First-principles data

Calculations on Mo8CuAg (P-1) with r²SCAN+SOC yield an electronic DOS in a window of about ±0.4 eV centered on the Fermi energy of 0.847 states/eV per atom.